{"compound": "Hf4C3N", "space_group": "Cmmm", "method": "HSE06", "computed band gap [eV]": 0.00}
{"compound": "Y3SnC", "space_group": "Pm-3m", "method": "HSE06", "computed band gap [eV]": 0.00}